cubic ZrC, (110) surface plane, d_slab = 5.0 Å; GGA-PBE; mean distance to the nearest neighbour: 2.290 Å; distance between the film's outermost nuclei: 3.192 Å; shortest distance between two atoms: 2.273 Å
Zr₂Si (I4/mcm), (101) surface plane, d_slab = 8.2 Å; GGA-PBEsol; mean distance to the nearest neighbour: 2.707 Å; distance between the film's outermost nuclei: 6.644 Å; shortest distance between two atoms: 2.607 Å
W₂MoSi₆ (Fmmm), (010) surface plane, d_slab = 7.9 Å; GGA-PBE; mean distance to the nearest neighbour: 2.549 Å; distance between the film's outermost nuclei: 6.360 Å; shortest distance between two atoms: 2.534 Å
Fe₂B (I4/mcm), (101) surface plane, d_slab = 8.0 Å; GGA-PBEsol; mean distance to the nearest neighbour: 2.062 Å; distance between the film's outermost nuclei: 6.782 Å; shortest distance between two atoms: 1.989 Å
alpha-cristobalite SiO₂ (P4₁2₁2), (001) surface plane, d_slab = 8.6 Å; DFT-LDA; mean distance to the nearest neighbour: 1.592 Å; distance between the film's outermost nuclei: 7.377 Å; shortest distance between two atoms: 1.522 Å
wurtzite BP, (101̄0) surface plane, d_slab = 11.1 Å; GGA-PBE; mean distance to the nearest neighbour: 1.923 Å; distance between the film's outermost nuclei: 9.268 Å; shortest distance between two atoms: 1.833 Å
CoNiSi2 (P4/mmm), (110) surface, 11.8 Å film; GGA-PBEsol; mean distance to the nearest neighbour: 2.344 Å; distance between the film's outermost nuclei: 9.941 Å; shortest distance between two atoms: 2.251 Å
Ta₂Nb₄O₁₅ (Cm); r2SCAN meta-GGA (remark: doubtful); mean distance to the nearest neighbour: 1.922 Å
PtGe₂, (010) film, ca. 12 Å thick, outermost germanium exchanged for lead; GGA-PBEsol; mean distance to the nearest neighbour: 2.525 Å; height between the outermost atoms: 11.97 Å; distance from a replaced site to the nearest atom of the rest of the film: 2.836 Å
Ta2C, (11-20) film, about 8 Å thick, with Nb for the outermost Ta; GGA-PBEsol; mean distance to the nearest neighbour: 2.101 Å; height between the outermost atoms: 6.041 Å; distance from a replaced site to the nearest atom of the rest of the film: 2.071 Å
Ga₅PAs₄ (R3m), (112̄0) surface plane, d_slab = 6.0 Å; GGA-PBE; mean distance to the nearest neighbour: 2.442 Å; distance between the film's outermost nuclei: 4.555 Å; shortest distance between two atoms: 2.348 Å
YScInN₃, (010) film, ca. 7 Å thick, in the ordered crystal's own setting, outermost Y sites occupied by La; GGA-PBE; mean distance to the nearest neighbour: 2.299 Å; height between the outermost atoms: 5.133 Å; distance from a replaced site to the nearest atom of the rest of the film: 2.459 Å
HfZr (P-6m2), (11-20) surface, 6.4 Å film; GGA-PBE; mean distance to the nearest neighbour: 3.013 Å; distance between the film's outermost nuclei: 4.524 Å; shortest distance between two atoms: 3.011 Å
β-Sn (I41/amd), (110) surface, 10.5 Å film; GGA-PBE; mean distance to the nearest neighbour: 3.007 Å; distance between the film's outermost nuclei: 8.181 Å; shortest distance between two atoms: 2.985 Å
LiGaSe2 (I-42d), (110) surface, 10.4 Å film; r2SCAN meta-GGA; mean distance to the nearest neighbour: 2.399 Å; distance between the film's outermost nuclei: 9.018 Å; shortest distance between two atoms: 2.254 Å
rock-salt MnO (Fm3̄m), (001) surface plane, d_slab = 4.3 Å; GGA-PBEsol (remark: not the ground state); mean distance to the nearest neighbour: 2.170 Å; distance between the film's outermost nuclei: 2.228 Å; shortest distance between two atoms: 2.170 Å
Ga₂BAsSb₂ (Imm2), (100) surface plane, d_slab = 4.0 Å; GGA-PBEsol; mean distance to the nearest neighbour: 2.225 Å; distance between the film's outermost nuclei: 2.735 Å; shortest distance between two atoms: 1.980 Å
silver subfluoride (Ag2F) (P-3m1), (11-20) surface, 7.6 Å film; GGA-PBE; mean distance to the nearest neighbour: 2.458 Å; distance between the film's outermost nuclei: 6.231 Å; shortest distance between two atoms: 2.443 Å
Al4GeO8 (C2/m), (001) surface, 15.2 Å film; r2SCAN meta-GGA; mean distance to the nearest neighbour: 1.783 Å; distance between the film's outermost nuclei: 14.28 Å; shortest distance between two atoms: 1.710 Å
SnCuO₂ (P4mm), sheet, thickness of 3 layers; rVV10; mean distance to the nearest neighbour: 2.042 Å; height between the outermost atoms: 10.32 Å; mean spacing of the layers: 4.374 Å
YAlO₃ (R3̄c), (112̄0) surface plane, d_slab = 8.0 Å; r2SCAN meta-GGA; mean distance to the nearest neighbour: 1.927 Å; distance between the film's outermost nuclei: 7.146 Å; shortest distance between two atoms: 1.815 Å
In₂Hf₂O₇ (C2/m), (010) surface plane, d_slab = 9.0 Å; GGA-PBEsol; mean distance to the nearest neighbour: 1.980 Å; distance between the film's outermost nuclei: 8.139 Å; shortest distance between two atoms: 1.930 Å
PtNiO₄ (C2/m), sheet, thickness of 2 layers; PBE+D3(BJ); mean distance to the nearest neighbour: 1.927 Å; height between the outermost atoms: 6.339 Å; mean spacing of the layers: 4.404 Å
monoclinic CuF₂ (P2₁/c), (010) surface plane, d_slab = 7.0 Å; GGA-PBEsol; mean distance to the nearest neighbour: 1.890 Å; distance between the film's outermost nuclei: 6.694 Å; shortest distance between two atoms: 1.851 Å